hexagonal aluminium nitride in P63mc, #186, (10-10) cleavage with Sn replacing Al atoms at the fracture plane, hexagonal wurtzite, tin sheet concentration 1.62 atoms per nm² or 1 for every 4 primitive 2D cells, uncharged cell, split between atomic planes spaced 1.79 Å, each surface exposing both Al and N by r²SCAN+rVV10 on r²SCAN geometries (remark: not checked against measurements) -> change in the work of rigid separation from the pure host value, per tin atom -2.97 eV, peak cohesive stress in unrelaxed cleavage, approximated by the stress at r2SCAN's peak-stress opening 39.9 GPa, relative shift of the maximum traction from the pure-crystal value, estimated at the opening of maximum traction in r2SCAN -11.9 %